r²SCAN+rVV10 predicts that barium tin arsenide (Ba2SnAs2) (P4/mbm) has a mean Bader atomic volume of barium of 27.6 Å³, a mean Bader atomic volume of tin of 36.6 Å³ and a mean Bader atomic volume of arsenic of 30.5 Å³.